Computed values

r2SCAN predicts that Ta2NiN3 (space group P6_3/mcm) has a volume per atom of 10.1 Å³ per atom.

an optimally tuned hybrid (PBE-based, with a spin-orbit correction) predicts that In3ClF2 (space group R3) has a calculated direct–fundamental bandgap difference (optimally tuned hybrid functional) of 0.21 eV.

a dielectric-dependent hybrid + spin-orbit coupling predicts that the β-Al0.5In0.25Ga1.25O3–β-Ga0.5Al1.5O3 heterointerface grown on β-Al1.5In0.25Ga0.25O3(001) has a ΔE_c (β-Ga0.5Al1.5O3 relative to β-Al0.5In0.25Ga1.25O3) of 1.20 eV, a calculated bandgap of β-Al0.5In0.25Ga1.25O3 of 5.26 eV and a calculated bandgap of β-Ga0.5Al1.5O3 of 6.83 eV.

r²SCAN+rVV10 gives P63/mmc Ti(10-10) on Im-3m Cr(100) an ideal work of separation of 4.15 J m-2, a closest atomic contact across the interface of 2.50 Å and a Φ(Ti) − Φ(Cr) of -5.63e-05 eV.

r²SCAN+rVV10 predicts that a MgCl2 (0001) (P-3m1)/SnSe (100) (Pnma) stack, coincidence cell 2 has an ideal work of separation of 0.231 J m-2, a closest atomic contact across the interface of 3.64 Å and an interface dipole of -0.163 eV.

r²SCAN+rVV10 predicts that a SnO2 (100) (P4_2/mnm)/SiC (100) (F-43m) stack, coincidence cell 2 has a closest atomic contact across the interface of 1.52 Å.

r²SCAN+rVV10 predicts that a Co2MnSi (110) (Fm-3m)/ZnF2 (100) (P4_2/mnm) stack (remark: this method failed a lab check: work of separation) has an ideal work of separation of 0.735 J m-2.

r²SCAN+rVV10 gives a Na2O (111) (Fm-3m)/CsBr (110) (Pm-3m) stack an ideal work of separation of 0.240 J m-2, a closest atomic contact across the interface of 2.95 Å and an interface dipole of -0.374 eV.

r2SCAN predicts that Al2Ir3Ti (space group P4/mmm) has a r2SCAN work of adhesion to Cu(001) of 3.05 J m-2, an interfacial energy with Cu(001) (r2SCAN) of 0.77 J m-2 and a W_ad/W_coh with Cu(001) (r2SCAN) of 0.87.

r²SCAN+rVV10 predicts that an Au (111) (Fm-3m)/AlSb (111)A (F-43m) stack, coincidence cell 2 (remark: this method failed a lab check: work of separation) has an ideal work of separation of 1.37 J m-2.

r²SCAN+rVV10 with HSE06 band edges predicts that P-4m2 Si3Ge(112) [diamond structure (110)] on P-4m2 InGaP2(112) [zincblende (110)] has a ΔE_v (Si3Ge relative to InGaP2) of 0.371 eV and a ΔE_c (Si3Ge relative to InGaP2) of -0.585 eV.

HSE06 + spin-orbit coupling gives the Mg0.5625Hg0.4375Se–ZnTe heterointerface grown on ZnTe(001) a ΔE_c (ZnTe relative to Mg0.5625Hg0.4375Se) of 1.35 eV, a ΔE_v (Mg0.5625Hg0.4375Se relative to ZnTe) of -0.898 eV, a calculated bandgap of Mg0.5625Hg0.4375Se of 1.54 eV and a calculated bandgap of ZnTe of 1.99 eV.

r2SCAN predicts that a WSi2 contact to Si (110) has an interface energy per unit area of 1.68 J m-2.

r²SCAN+rVV10 with HSE06 band edges gives Sc2O3 (100) (Ia-3) on a HfO2 (001) (Pbca) substrate a ΔE_v (Sc2O3 relative to HfO2) of 0.587 eV and a ΔE_c (Sc2O3 relative to HfO2) of 0.263 eV.

r²SCAN+rVV10 predicts that R-3m B6As(01-12) on P21/m V2O5(001) has an ideal work of separation of 1.52 J m-2, a closest atomic contact across the interface of 1.39 Å and an interface dipole of -2.15 eV.

r²SCAN+rVV10 predicts that a LaSb (100) (Fm-3m)/YP (100) (Fm-3m) stack has an ideal work of separation of 0.694 J m-2, a closest atomic contact across the interface of 3.10 Å and a Φ(LaSb) − Φ(YP) of -0.247 eV.

r²SCAN+rVV10 with HSE06 band edges predicts that BeS (110) (F-43m) on a ZnGa2O4 (110) (Fd-3m) substrate has a ΔE_v (BeS relative to ZnGa2O4) of 1.74 eV and a ΔE_c (BeS relative to ZnGa2O4) of 1.40 eV.

r²SCAN+rVV10 with HSE06 band edges predicts that Ta (100) (Im-3m) on CdF2 (111) (Fm-3m), coincidence cell 3 (remark: this method failed a lab check: a barrier's change between two metals on one substrate) has an n-type SBH of 0.228 eV and a p-type SBH of 5.00 eV.

r2SCAN predicts that Al5GaO9 (space group P-3) has a shear modulus G of 151 GPa and an E of 378 GPa.

a dielectric-dependent hybrid + spin-orbit coupling predicts that the CaSnO3–PbTiO3 heterointerface grown on LaAl0.5Sc0.5O3(001) (remark: this method failed a lab check: barrier for electrons) has a ΔE_c (PbTiO3 relative to CaSnO3) of -0.787 eV.

r²SCAN+rVV10 with HSE06 band edges predicts that CaCO3 (10-14) (R-3c) on a Ca3BN3 (110) (P4/mmm) substrate has a ΔE_v (CaCO3 relative to Ca3BN3) of -3.69 eV and a ΔE_c (CaCO3 relative to Ca3BN3) of 2.15 eV.

r²SCAN+rVV10 gives a Co (110) (Fm-3m)/MgO (100) (Fm-3m) stack, coincidence cell 2 a closest atomic contact across the interface of 2.11 Å and an interface dipole of 2.00 eV.

r²SCAN+rVV10 gives Fm-3m LiI(100) on P-4m2 AlInP2(100) [zincblende (110)] an ideal work of separation of 0.271 J m-2, a closest atomic contact across the interface of 2.52 Å and an interface dipole of -0.990 eV.

r²SCAN+rVV10 predicts that Fd-3m TiW(110) [bcc (110)] on P6/mmm Li3N(10-10) (remark: this method failed a lab check: work of separation) has an ideal work of separation of 1.67 J m-2.

r2SCAN gives Hf2BSb (space group P63/mmc) (remark: the crystal is unstable) an energy released on reaction with solid magnesium of 0.55 eV per Mg atom.

r²SCAN+rVV10 gives a Ga (100) (Cmce)/C (111) (Fd-3m) stack, coincidence cell 2 a closest atomic contact across the interface of 2.10 Å.

r²SCAN+rVV10 with HSE06 band edges predicts that Al2O3 (100) (C2/m) on a MgGeP2 (001) (I-42d) substrate has a ΔE_v (Al2O3 relative to MgGeP2) of -2.82 eV and a ΔE_c (Al2O3 relative to MgGeP2) of 1.73 eV.

r²SCAN+rVV10 predicts that Fm-3m Pd(100) on Pm-3m SrTiO3(100) (remark: this method failed a lab check: work of separation) has an ideal work of separation of 1.87 J m-2.

r²SCAN+rVV10 predicts that a LiBr (100) (Fm-3m)/ZrMo2O8 (001) (C2/c) stack has an ideal work of separation of 0.450 J m-2, a closest atomic contact across the interface of 1.95 Å and an interface dipole of -0.307 eV.

r²SCAN+rVV10 predicts that a Co2MnSi (110) (Fm-3m)/ZnAl2O4 (110) (Fd-3m) stack has a closest atomic contact across the interface of 1.87 Å and an interface dipole of 0.0677 eV.

r²SCAN+rVV10 with HSE06 band edges predicts that ZrNBr on MoO3 (remark: unreliable, as it has next to no gap) has a ΔE_c (ZrNBr relative to MoO3) of 1.94 eV.

r²SCAN+rVV10 with HSE06 band edges gives WO3 (001) (P4/nmm) on a Ho2O3 (100) (Ia-3) substrate (remark: 4f levels left out) a ΔE_v (WO3 relative to Ho2O3) of -0.748 eV and a ΔE_c (WO3 relative to Ho2O3) of -4.62 eV.